monoclinic niobium tungsten oxide (Nb2WO8) (space group Cm, No. 8) | DFT-PBEsol | volume: 13.9 Å3/atom
tetragonal intermetallic TaVPt2Al2 (space group P-4m2, No. 115) | HSEsol+SOC | volume: 17.1 Å3/atom
hexagonal intermetallic Ta4Al3 (space group P6/mmm, No. 191) | DFT (r2SCAN) | volume: 16.5 Å3/atom
triclinic F2O3Te2 (space group P-1, No. 2), biaxially strained by +1% in the (001) plane | PET-MAD-S 1.6+D3(BJ) (machine-learned potential) | volume: 14.3 Å3/atom